Calculated properties

r2SCAN+rVV10 predicts that Pd_2 on NH-terminated TiN(111), NH filling every site of the next N layer (lowest form found, unreacted with the surface) (remark: this method missed its lab check; an idealized termination; the flat form isn't level) has an energy gain per atom on clustering of isolated adatoms (positive if clustering is favourable) of 0.27 eV, a reaction energy for cluster(N) → cluster(N−1) + isolated adatom, all adsorbed of 0.53 eV and an Eb/n relative to isolated gas-phase atoms (positive = bound) of 1.77 eV.
r2SCAN with HSE06 band edges gives As_Si in zircon (ZrSiO₄) (in the growth that favours it most, with chemical potentials relative to the elements of -0.79 eV for As and -6.15 eV for Si) (remark: not checked against measurements) an E_form at the VBM (q = +1) of -2.81 eV, an E_form at the VBM (q = 0) of 1.74 eV, an E_form at the VBM (q = -1) of 5.67 eV and a midgap formation energy of 0.42 eV.
LAK + Boltzmann transport with a constant relaxation time predicts that Chevrel-phase Mo₃Te₄ (r2SCAN structure) (remark: the same calculation in r2SCAN missed its lab check on Hall coefficients for a constant mean free path; the mean Hall coefficient's sign depends on the scattering that is assumed) has an ordinary RH (B ∥ a, B → 0, 295 K) of -22.9 ×10⁻¹⁰ m³/C, a 295 K low-field ordinary Hall coefficient (B along c, electrons negative, holes positive) of 29.6 ×10⁻¹⁰ m³/C and a direction-averaged ordinary low-field Hall coefficient RH at 295 K (negative for electrons) of -5.38 ×10⁻¹⁰ m³/C.
B2GP-PLYP-D3(BJ)//ωB97X-D3(BJ) gives gaseous Y(OH)3 (name: trihydroxoyttrium) (remark: not checked against measurements) a first vertical ionization energy of 10.36 eV and an adiabatic ionization energy of 9.78 eV.
r2SCAN with half a core hole gives an O atom (neighbours Ga at 1.82 Å (which has 3 O), Zn at 1.94 Å (4 O), In at 2.07 Å (5 O); 2.84 Å from the defect) at an O vacancy (charge 0; the missing O was bonded to 2 In and 1 Ga; nearest metals In at 1.7 Å, Ga at 1.7 Å, In at 1.8 Å, Zn at 3.4 Å and In at 3.8 Å) in InGaZnO₄ in a low-density amorphous state at 4.75 g/cm³ (remark: such values missed their lab check; a learned potential made the glass) a defect-induced shift of the same atom's O K-edge onset of -0.84 eV and a ΔE_centroid (O K-edge XAS, relative to the same atom without the defect) of -0.02 eV.
DFT-r2SCAN gives V_O + H near the interface of a-SiO₂ on a-InGaZnO₄ (model 2) (5.7 Å into the amorphous SiO2 from interface 1) (remark: one site in one model; the passivant doesn't stay bonded at the defect; its depth differs with its charge; not checked against measurements) an energy change on passivation, atoms exchanged with H₂ molecules, Fermi level at midgap of amorphous InGaZnO₄ (negative if exothermic) of -1.27 eV.
ωB97M(2)//PBE0-D3(BJ) predicts that the gas-phase reaction cyclo[CH2CH2CH2CH2CH2] → cyclo[CH2CH2CH2CHCH] + H2 (remark: the same calculation in ωB97M-V missed its lab check on main-group barriers) has an activation enthalpy at 298 K (one step) of 491.1 kJ/mol.
DFT-r2SCAN gives Tl on Si's site in diamond cubic Si [Fd-3m] (charge -1) an onsite force constant Φii of the thallium atom along any direction of 9.9 eV/Å².
PBE0-D3(BJ)//ωB97X-D3(BJ) gives the gas-phase reaction Hf(CH3)2Cp2 + C6H5OH → Hf(OC6H5)(CH3)Cp2 + CH4 (second reactant: a molecular model of a phenolic hydroxyl; surface modeled: an oxidised carbon mask, or a resist) (remark: not checked against measurements) an activation enthalpy at 298 K relative to the separated reactants on the singlet surface of 18.4 kJ/mol.
ωB97X-D3(BJ) gives gaseous TeH(iPr) (name: hydrido(isopropyl)tellurium) a Hirshfeld charge q(Te) of 0.03 e, a q_Hirshfeld(terminal H on central Te) of 0.00 e and a Hirshfeld charge on the isopropyl group of -0.03 e.
r2SCAN + Landauer transport predicts that S at the Σ3 (112)[1-10] symmetric tilt grain boundary in fcc Ir (substituting for Ir, 5.52 solute atoms per nm²) (remark: this method missed its lab check on pure metals' clean boundaries; may not be converged) has a solute contribution to the specific grain boundary resistance of 0.233 fΩ m², a resistance-area product of 0.808 fΩ m², a mean electron reflection probability of 61.8 % and a Landauer conductance per unit area of 0.7646 ×10¹⁵ S/m².
ωB97M-V//ωB97X-D3(BJ) gives gaseous RuH(PF3)4⁻ (anion of: hydridotetrakis(trifluorophosphine)ruthenium) a GS spin multiplicity of 1.
LAK on r2SCAN geometries gives an In atom (bonded to 5 O at 2.04 to 2.35 Å) in amorphous-phase In₂O₃ (defect-free, quenched sample 1) (remark: such values missed their lab check, which had only other elements; a learned potential made the glass) a QCC C_Q for In-115 of 302 MHz.
scalar-relativistic r2SCAN predicts that a neutral Mo atom interacting with a neutral Bi atom in vacuum (lowest electronic state found, spin-unrestricted) has a ⟨S²⟩ at 0.4 Å of 0.76, a ⟨S²⟩ at 0.45 Å of 3.76, a ⟨S²⟩ at 0.5 Å of 1.73, a ⟨S²⟩ at 0.6 Å of 0.75, a ⟨S²⟩ at 0.7 Å of 0.75 and a ⟨S²⟩ at 0.8 Å of 0.75.
a collision-limit estimate on ωB97M(2)//PBE0-D3(BJ) with Lindemann falloff predicts that the gas-phase reaction WO2Cl2 → WOCl2 + O (remark: not checked against measurements; a ground state's spin is unsure) has a decadic logarithm of the maximum rate coefficient in s⁻¹ at 300 °C in 100 Pa of N₂ of -45.2.
DFT-PBEsol predicts that Oᵢ in beta-trisilicon tetranitride (in the lowest form on its migration path) (remark: not checked against measurements) has a relaxation volume in charge state 0 of 2.5 Å^3.